Computed values

We ran HSE06 on the Ti–N complex (Ti_Hf–N_i) in monoclinic HfO2 (charge 0, spin 1/2, about C1 symmetry, nucleus: O with 1 Ti at 2.04 Å and 2 Hf at 2.04 Å, 2.61 Å from the atom with the most spin) (remark: this charge is never the stable one) and found that its ¹⁷O A_iso is -7.47 MHz, its anisotropic ¹⁷O hyperfine coupling constant b (A∥ = a + 2b) is -3.90 MHz, its spin density integrated over the atom's Voronoi cell is 0.022 electrons, its l = 0 projected spin population in the atom's PAW sphere is 0.001 electrons and its PAW-sphere p spin population of the atom is 0.018 electrons.
When the Ge–La complex (Ge_Al–La_Al) in alpha-Al2O3 (charge +2, spin 1/2, about C1 symmetry, nucleus: O with 4 Al at 1.84 to 1.98 Å, 2.74 Å from the atom with the most spin) is calculated with HSE06, the ¹⁷O A_iso is -4.15 MHz, the anisotropic ¹⁷O hyperfine coupling constant b (A∥ = a + 2b) is -4.84 MHz, the electric quadrupole interaction constant eQV_zz/h of O-17 is 2.22 MHz, the asymmetry parameter η is 0.59, the spin density integrated over the atom's Voronoi cell is 0.026 electrons and the l = 0 projected spin population in the atom's PAW sphere is 0.001 electrons.